crystal & space group & system & theory & remark & surface energy per unit area [J/m²] & measured \\
\hline
L12 PtAu3 & Pm-3m & (111) surface, 4.7 Å film & WC & doubtful: it includes the strain energy of another functional's geometry & 1.2 & - \\
CaFI & P63/mmc & (11-20) surface, 8.3 Å film & GGA-PBE & - & 0.1 & - \\
Ru2GaP & P21 & (100) surface, 9.5 Å film & r²SCAN & doubtful: it includes the strain energy of another functional's geometry & 2.1 & - \\
TiRuSi & Pnma & (001) surface, 10.9 Å film & GGA-PBE & - & 2.4 & - \\
ordered Ta$_{0.5}$Nb$_{0.5}$N & Imm2 & (100) face, 8.9-Å-thick slab & PET-MAD-S 1.6 (machine-learned potential) & - & 3.4 & - \\
intermetallic PtCuAl$_2$ & P2$_1$ & (001) face, 4.8-Å-thick slab & GGA-PBEsol & - & 1.2 & - \\
ordered Ta$_{0.5}$Nb$_{0.5}$As$_{0.5}$P$_{0.5}$ & Imm2 & (010) face, 3.4-Å-thick slab & PET-OMAD-S (machine-learned potential) & - & 2.1 & - \\
L21 FeCo$_2$In & - & (110) face, 8.3-Å-thick slab & GGA-PBEsol & - & 1.9 & - \\
PdZnAl & F-43m & (110) surface, 4.1 Å film & GGA-PBEsol & - & 1.2 & - \\
Mg4S3Te & P3m1 & (11-20) surface, 6.2 Å film & rSCAN & doubtful: it includes the strain energy of another functional's geometry & 0.5 & - \\
HgTe & F-43m & (110) surface, 9.2 Å film & GGA-PBE & doubtful: it includes the strain energy of another functional's geometry & 0.1 & - \\
As5 Ga6 P1 & Cm & (010) face, 12.1-Å-thick slab & SevenNet-l3i5 (machine-learned potential) & - & 0.5 & - \\
alpha-aluminum & - & (111) face, 16.3-Å-thick slab & GGA-PBEsol & - & 1.0 & Al (Fm-3m): mean surface energy = 1.08 J/m² (at the melting point) \\
intermetallic SrAg$_2$Sn$_2$ & I4/mmm & (100) face, 9.2-Å-thick slab & DFT-LDA & - & 0.9 & - \\
monoclinic zirconia & - & (001) face, 5.2-Å-thick slab & RPBE & doubtful: it includes the strain energy of another functional's geometry & 0.9 & ZrO2 (monoclinic, P21/c): mean surface energy = 3.4 J/m² (surface enthalpy, anhydrous surface, averaged over facets, calorimetry on nanoparticles) \\
wurtzite indium arsenide & - & (10$\bar{1}$0) face, 15.1-Å-thick slab & r²SCAN & doubtful: it includes the strain energy of another functional's geometry & 0.5 & InAs (F-43m): surface energy = 0.43 J/m² (single crystal, (110) face, indentation) \\
ZrN (zirconium nitride) & P6$_3$/mmc & (10$\bar{1}$0) face, 8.3-Å-thick slab & PET-MAD-S 1.6 (machine-learned potential) & - & 2.3 & - \\
L12 AuCu$_3$ & - & (111) face, 6.5-Å-thick slab & EAM (force field) & - & 1.4 & - \\
ordered SnSi$_{1.5}$Ge$_{1.5}$C & R3m & (11$\bar{2}$0) face, 3.7-Å-thick slab & vdW-DF-C09 & doubtful: it includes the strain energy of another functional's geometry & 0.7 & - \\
SnGeO4 & P-421m & (100) surface, 4.6 Å film & rigid-ion Morse (force field) & - & 1.9 & - \\
Mo & Im-3m & (110) surface, 13.4 Å film & r²SCAN & doubtful: it includes the strain energy of another functional's geometry & 3.0 & Mo (Im-3m): mean surface energy = 1.96 J/m² (at melting point) \\
3C-silver & - & (001) face, 6.2-Å-thick slab & DFT-LDA & doubtful: it includes the strain energy of another functional's geometry & 1.3 & Ag (Fm-3m): mean surface energy = 1.14 J/m² (crystal-vapor) \\
S1 Te2 Zr3 & R32 & (10$\bar{1}$0) face, 7.4-Å-thick slab & SevenNet-l3i5 (machine-learned potential) & - & 0.7 & - \\
ordered Hf$_{0.5}$Zr$_{0.5}$H$_2$ & C2/m & (010) face, 3.5-Å-thick slab & PET-OMat-S (machine-learned potential) & - & 1.4 & - \\